| formula | space group | functional | result |
|---|---|---|---|
| trigonal Cs$_6$O$_2$Te | P31m | r²SCAN+rVV10 shifted to the HSE06 gap | calculated E$_{onset}$ − E$_g$ 0.53 eV; threshold energy for direct absorption of 10 per micrometer 3.56 eV; direct optical absorption coefficient α at λ = 589 nm 0.00 per μm; maximum theoretical PV efficiency for a 0.5-micrometer-thick absorber (direct absorption only) 4.6 % |
| Sc3IrIn2Al3 | P-62m | r²SCAN | calculated electronic band gap 0.00 eV |
| tetragonal Sc$_2$NbNi$_9$ | P4/mmm | r²SCAN | absorptive part of the interband relative permittivity at 3 eV 23; absorptive part of the interband relative permittivity at 5 eV 8.0 |
| cubic K$_2$MgPuO$_6$ | Fm$\bar{3}$m | r²SCAN+SOC | valence-band spin-splitting energy 0.00 meV; valence-band spin-splitting coefficient α 0.00 eV Å; spin-splitting energy ΔE (CB) 0.00 meV; conduction-band spin-splitting coefficient α 0.00 eV Å |
| orthorhombic Li$_2$CuCl$_3$ | Imm2 | r²SCAN shifted to the HSE06 gap | n$_a$(589 nm) 1.72; refractive index n along [010] at λ = 589 nm 1.71; refractive index n$_c$ at 589 nm 1.71 |
| tetragonal Y$_5$GaSe$_4$ | I4/m | r²SCAN | C16 20.2 GPa |
| Ba7PdAg4 | Cm | r²SCAN | barium 5d density of states at the Fermi energy per eV per barium atom 0.77; palladium 4d density of states at the Fermi energy per eV per palladium atom 0.033; silver 4d density of states at the Fermi energy per eV per silver atom 0.015 |
| orthorhombic La$_3$SbN$_2$ | Pmmn | r²SCAN | ΔE$_f$ -1.55 eV per atom |